With r2SCAN+rVV10//rev-vdW-DF2, we obtain for the elementary step CH$_3$CH$_2$I* → CH$_3$CHI* + H* on EtCp-covered Mo(110) (2.3 EtCp nm⁻²) (slab cell with a surface area of 1.75 nm²) (remark: the same calculation in rev-vdW-DF2 missed its lab check on clean surfaces' barriers; a reactant or product has no intact minimum; further bonds break past the saddle) an activation barrier from the adsorbed reactant of 1.02 eV. With HSE06 on r2SCAN geometries, we obtain for an O atom (bonded to 3 In; to 4 In without the defect; 2.45 Å from the defect) at interstitial H (charge +1; as a hydroxyl; nearest metals In at 2.6 Å, In at 2.6 Å, In at 2.6 Å, Ga at 2.7 Å and In at 2.8 Å) in amorphous mixed oxide of indium, gallium and zinc in the atomic proportions 3:1:1 (remark: such values missed their lab check; a learned potential made the glass; includes a lasting rearrangement of the glass) a quadrupole coupling C_Q of ¹⁷O of 4.34 MHz.